When HfMnPdRh (F-43m) is calculated with r2SCAN meta-GGA, the V/N is 16.2 Å3/atom.
When AuBa2As (Fm-3m) (same cell size and shape as Ba2AuSb) is calculated with rSCAN, the calculated electronic band gap is 0.78 eV.
We ran r2SCAN meta-GGA on Al2NP (Pmm2) and found that its calculated density is 2.798 g/cm3, its ⟨dNN⟩ is 2.040 Å, its unit cell dimension a is 3.447 Å, its b-axis lattice constant is 10.89 Å, its lattice constant c is 4.692 Å and its mean first-shell distance at the Al site is 2.082 Å.
We ran DFT (PBEsol) on LiSi2Sb3 (Imm2) and found that its wavenumber of the lowest-lying optical phonon at the Brillouin zone centre (negative if imaginary) is 21.03 cm^-1.
When InNaGeO4 (I-4) is calculated with r2SCAN meta-GGA, the G_Hill is 17.74 GPa, the E_VRH is 47.44 GPa, the stiffness matrix element C11 is 86.53 GPa, the stiffness matrix element C12 is 39.08 GPa and the stiffness matrix element C13 is 39.40 GPa.
We ran HSE06 hybrid DFT on Zn2HgPI3 (Pm) and found that its formation energy per atom is -0.54 eV atom⁻¹.
We ran r2SCAN meta-GGA on SrHfNb2O8 (C2/m) and found that its maximum zone-centre phonon frequency ω_max of the modelled cell is 917.7 cm^-1.
When HfTiPt2W2 (Imm2) is calculated with r²SCAN+rVV10, the formation energy per atom is -0.33 eV atom⁻¹.
We ran HSE06 hybrid DFT on AuMg3Ca2 (R-3m) (remark: doubtful: it includes the strain energy of another functional's geometry) and found that its formation energy per atom is -0.30 eV atom⁻¹.
We ran DFT (PBEsol) on Ga2In2NSb3 (P3m1) (same cell size and shape as In2Al2NSb3) and found that its wavenumber of the lowest-lying optical phonon at the Brillouin zone centre (negative if imaginary) is 26.01 cm^-1.
We ran r2SCAN meta-GGA on AgCuSi2N2O2 (Pm) (remark: without LO-TO splitting) and found that its highest optical phonon frequency at Γ is 1157 cm^-1.
We ran DFT-LDA on Al2CuW3 (P2/m) (same cell size and shape as Ti3CuAl2) and found that its DOS within ~0.2 eV of EF is 0.680 states/eV per atom.